First-principles data

LDA predicts that trigonal ordered In₀.₅Ga₀.₅S₀.₅Se₀.₅ [P3m1] (ε_biax = -3% in the (0001) plane) has an electron effective mass m* of 0.12 m_e.
AM05 predicts that monoclinic In₂SiGeO₇ [Cm] has an electron effective mass m* of 0.30 m_e.
r2SCAN predicts that NaCuS [P4/nmm] has an electron effective mass m* of 0.18 m_e.
PBEsol gives hexagonal PbFCl [P6₃/mmc] (+1% strain along [0001], no Poisson relaxation) (remark: doubtful) an electron effective mass m* of 0.58 m_e.
PBEsol predicts that cubic ordered Na₀.₂₅Li₁.₇₅O [P4̄3m] has an electron effective mass m* of 0.61 m_e.
GFN1-xTB (tight binding) predicts that moissanite-6H (silicon carbide) (ε_biax = -2% in the (0001) plane) has an electron effective mass m* of 0.61 m_e. Experiment gives unstrained SiC (6H, P63mc) an electron mass of 0.69 m_e.
PBEsol gives monoclinic HfGeSiO₆ [P2] an electron effective mass m* of 0.64 m_e.
mBJ predicts that tetragonal ordered Ba₀.₅Sr₀.₅HfO₃ [P4/mmm] has an electron effective mass m* of 0.55 m_e.
r2SCAN+rVV10 gives rhombohedral PbSc₂Te₄ [R3̄m] an electron effective mass m* of 1.46 m_e.
LDA predicts that monoclinic In₃Ga₂AlP₆ [Cm] (ε_biax = +2.25% in the (001) plane) has an electron effective mass m* of 0.10 m_e.
GLLB-SC gives SiO2 [C2/c] (-2.25% uniaxial strain along [100]) an electron effective mass m* of 0.58 m_e. Experimentally, SiO2 (amorphous) has an electron mass of 0.5 m_e (film, tunnelling effective mass, thermally grown thin oxide, Fowler-Nordheim tunnelling).
WC gives rhombohedral ordered KCl₀.₆Br₀.₄ [R3̄m] ([0001]–[112̄0] shear strain: +3.6%) an electron effective mass m* of 0.42 m_e.
PBEsol gives Cd2Mg6S5Se3 [P3m1] (+3% biaxial strain in the (0001) plane) an electron effective mass m* of 0.20 m_e.
PBE gives GeSi2 [Cm] (+0.75% uniaxial strain along [001]) an electron effective mass m* of 0.29 m_e.
PBEsol gives HfGeO4 [P-4m2] an electron effective mass m* of 0.25 m_e.
PBE+U predicts that KLaTi2O6 [Amm2] (+1.2% shear strain between [001] and [100]) has an electron effective mass m* of 1.07 m_e.
r2SCAN predicts that an atomically thin sheet of magnesium alanate (both in-plane lattice constants changed by +1%) has an electron effective mass m* of 0.40 m_e.
r2SCAN+D3(BJ)-ATM predicts that LiNbS3 [R3c] has an electron effective mass m* of 0.72 m_e.
r2SCAN+rVV10 gives orthorhombic Sn₂SbVO₆ [Amm2] (remark: doubtful) an electron effective mass m* of 1.81 m_e.
r2SCAN predicts that orthorhombic ordered Ge₀.₃₇₅Si₀.₆₂₅ [Amm2] ((100) in-plane biaxial strain of +2%, no out-of-plane cell relaxation) has an electron effective mass m* of 0.20 m_e.
r2SCAN gives rhombohedral Cs₂LiInCl₆ [R3̄m] an electron effective mass m* of 0.83 m_e.
LDA gives monoclinic ordered SnS₁.₅Se₀.₅ [Cm] (under an applied pressure of 1.5 GPa) (remark: doubtful) an electron effective mass m* of 0.30 m_e.
LDA gives orthorhombic ordered Sc₀.₄In₀.₄Ga₀.₂N [Imm2] an electron effective mass m* of 0.17 m_e.
PBE predicts that GeSi5N8 [I-4] (+1.5% biaxial strain in the (001) plane) has an electron effective mass m* of 0.77 m_e.
PBE gives trigonal ordered Mg₀.₁₂₅Zn₀.₈₇₅S [P3m1] (ε_biax = +1% in the (0001) plane) an electron effective mass m* of 0.18 m_e.
PBEsol gives orthorhombic Al₂B₂N₃As [Pmm2] (under an applied pressure of 2 GPa) an electron effective mass m* of 0.30 m_e.
r2SCAN gives orthorhombic BaSi₆N₈ [Imm2] ([001]–[010] shear strain: +5.4%) an electron effective mass m* of 1.08 m_e.
PBE gives monoclinic ordered CdSn₀.₅Si₀.₅N₂ [Pc] an electron effective mass m* of 0.13 m_e.
PBEsol predicts that trigonal In₄ScAlN₆ [P3m1] has an electron effective mass m* of 0.12 m_e.
revPBE gives monoclinic Pb₃Hf₂SnO₉ [Cm] (remark: doubtful) an electron effective mass m* of 0.36 m_e.
r2SCAN predicts that monoclinic ordered Mg₀.₁₂₅Cd₀.₅Zn₀.₃₇₅O [Pm] ([001] axis strained uniaxially by -1.2%) has an electron effective mass m* of 0.15 m_e.
r2SCAN gives trigonal Zn₃S₂Te [P3m1] an electron effective mass m* of 0.16 m_e.